m-HfO2(-111) with surface hydroxyls present as bridging OH (2.3 nm⁻²) and terminal OH (2.3 nm⁻²), reaction O-H* + HfCl4 → O-HfCl3* + HCl at a full inhibitor layer of aniline (bound by aniline + OH* → C6H6N* + H2O; 4.6 per nm²), less one molecule per cell,, 1.31 nm² surface unit cell / HSE06-D3(BJ)//r2SCAN+rVV10 (remark: not checked against measurements) / energy of the transition state with respect to the separated reactants -0.01 eV / activation energy from the adsorbed state 0.78 eV / increase in TS energy caused by the inhibitor, relative to the uninhibited surface, each at its best site 2.65 eV / reaction energy to the adsorbed products, relative to the separated reactants -0.07 eV / net reaction energy with reactants and products at infinite separation -0.63 eV
clean Cu(111), reaction HfCp2Me2 → Hf(C5H5)2Me* + Me* (HfCp2Me2 = bis(cyclopentadienyl)dimethylhafnium) at a full inhibitor layer of pyridine (bound by pyridine → C5H4N* + ½ H2; 4.7 per nm²), less one molecule per cell,, 1.48 nm² surface unit cell / rev-vdW-DF2//r2SCAN+rVV10 (remark: not checked against measurements; from a constrained structure, not a true saddle; its electronic state is in doubt) / energy of the transition state with respect to the separated reactants 1.22 eV / activation energy from the adsorbed state 1.82 eV / increase in TS energy caused by the inhibitor, relative to the uninhibited surface, each at its best site 1.21 eV
amorphous Si3N4, surface groups: 4.3 NH2/nm² + 4.3 NH/nm², reaction N-H* + APTES → N-Si(OEt)2(C3H8N)* + EtOH (APTES = (3-aminopropyl)triethoxysilane), 1.16 nm² surface unit cell / rev-vdW-DF2//r2SCAN+rVV10 (remark: r2SCAN+rVV10 missed its lab check on barriers; a higher saddle may lie on the way; an unconfirmed saddle; its edge-sharing tetrahedra may be unusually reactive; one patch of a glass that a learned potential made; the slab has a lower form) / energy of the transition state with respect to the separated reactants 0.24 eV
clean Ru(0001), reaction [C2H3O2]* + Ru(acac)3 → acac* + [C2H3O2]Ru(acac)2* (Ru(acac)3 = tris(acetylacetonato)ruthenium) at a full inhibitor layer of acetic acid (bound by AcOH → C2H3O2* + ½ H2; 7.6 per nm²), less one molecule per cell,, 1.57 nm² surface unit cell / optB88-vdW//r2SCAN+rVV10 (remark: not checked against measurements; from a constrained structure, not a true saddle; its electronic state is in doubt) / energy of the transition state with respect to the separated reactants 4.57 eV / activation energy from the adsorbed state 5.95 eV